Calculations on a neutral vacant indium site (Va_{In}) in ordered In0.5Al0.5Sb in P3m1 (36-atom supercell) with PBEsol yield an average outward relaxation of the first-neighbor shell around the defect of -0.470 Å and a max. displacement of host atoms of 0.528 Å.